α-SnO [P4/nmm] by r2SCAN+D3(BJ) (remark: without LO-TO splitting) -> highest-frequency Γ mode without LO–TO splitting 479 cm^-1
Au2RhSc [No. 123] by SCAN -> volume per atom 16 Å³ per atom
Cu5SbZr [No. 123] by PET-MAD-S 1.6 (machine-learned potential) (remark: doubtful: it relaxed to a cell whose proportions differ from the given one's by over 8%) -> ΔHf 0.1 eV atom⁻¹
MgCaTe2 [P4/mmm] by LDA -> ΔHf -1.2 eV atom⁻¹
AgSnGaF6 [P3], -3% biaxial strain in the (0001) plane by r²SCAN -> ΔE vs. the undeformed cell 8.785 meV/atom, direction-averaged in-plane stress σip (positive for tension) -3.522 GPa
HfO6Si2 [No. 8] by r²SCAN -> theoretical min. direct gap 3.411 eV
Ni2AgCuIn2 [P3m1], -1% biaxial strain in the (11-20) plane by r²SCAN -> near-Fermi-level density of states (DOS, window half-width ≈ 0.2 eV) 0.450 states/eV per atom, ΔE vs. the undeformed cell 1.573 meV/atom, direction-averaged in-plane stress σip (positive for tension) -1.872 GPa
CdGa2Se4 [No. 111], on the lattice of ZnGa2Se4 by HSE06 -> average nearest-neighbor distance ⟨dNN⟩ 2.437 angstrom, avg. NN distance at the Cd site (4 neighbors) 2.578 angstrom